First-principles data

Calculations on the reaction BNB* → BN* + B* on Mo(321) with r²SCAN+rVV10//rev-vdW-DF2 (remark: not checked against measurements) yield a reaction energy (each species adsorbed separately) of -0.70 eV. Calculations on the CH₃NC(CH₃)NC + O → CH₂NC(CH₃)NC + OH reaction with all species adsorbed on Ir(111) with optB88-vdW//rev-vdW-DF2 (remark: not checked against measurements) yield a reaction energy (each species adsorbed separately) of -0.07 eV. Calculations on the reaction N-H* + Ge2H6 → N-GeH2(GeH3)* + H2 on amorphous Si3N4 with 4.3 NH2 and 4.3 NH per nm² (1.16 nm² cell) with r²SCAN+rVV10 (remark: not checked against measurements; its edge-sharing tetrahedra may be unusually reactive; one patch of a glass that a learned potential made; the slab has a lower form) yield a reaction energy (from the separated reactants to the adsorbed products) of -0.15 eV, a reaction energy (from the separated reactants to the separated products) of -0.04 eV and a desorption energy of the gaseous product of 0.11 eV. With optB88-vdW//rev-vdW-DF2, we obtain for NCCN* → 2 CN* on Rh(211) (remark: not checked against measurements) a reaction energy (each species adsorbed separately) of -1.81 eV. With r²SCAN+rVV10, we obtain for the reaction RuCp2 → Ru(C5H5)* + C5H5* (RuCp2 = bis(cyclopentadienyl)ruthenium) on non-crystalline HfO₂ with 6.7 surface OH groups per square nanometer (1.19 nm² supercell) (remark: not checked against measurements; one patch of a glass that a learned potential made) a reaction energy (from the separated reactants to the adsorbed products) of 0.93 eV. Calculations on the reaction SiH(NMe2)3 → Si(NMe2)3* + H* (SiH(NMe2)3 = tris(dimethylamino)silane) on Ru(0001) (clean surface) (1.01 nm² supercell) with r²SCAN+rVV10 (remark: not checked against measurements) yield a reaction energy (from the separated reactants to the adsorbed products) of -3.76 eV. Calculations on the reaction Ir(EtCp)(cod)* → Ir(cyclo[CCH2CH2CHCHCH2CH2CH])(EtCp)* + H* on Si-terminated IrSi(011) (axes b < a < c) (cod: 1,5-cyclooctadiene) with RPBE//rev-vdW-DF2 (remark: this method puts whole depositions too far uphill) yield a reaction energy (each species adsorbed separately) of -0.21 eV. Calculations on the reaction CoH(PF2)(PF3)* → Co(PF2)(PF3)* + H* on Al/Co-terminated CoAl(110) with rev-vdW-DF2 (remark: this method puts whole depositions too far uphill) yield a reaction energy (each species adsorbed separately) of 0.00 eV.